At the LDA level, MgHgZn<sub>2</sub>Te<sub>4</sub> [P3m1, #156] shows a calculated widest band gap in the vicinity of the Fermi level of 0.532 eV and a calculated energy gap between occupied and unoccupied states of 0.532 eV.
According to B3LYP, Ir<sub>In</sub> in CuAu-ordered CuInS<sub>2</sub> [P-4m2, #115] (substituted fraction x = 1/8) has a calculated widest band gap in the vicinity of the Fermi level of 0.317 eV, a calculated energy gap between occupied and unoccupied states of 0.000 eV, a total magnetization of the cell of 2 μ_B and a highest spin moment of any atom of 1.067 μ_B. Measurements on undoped CuInS2 (chalcopyrite, I-42d) find a band gap of 1.53 eV (300 K).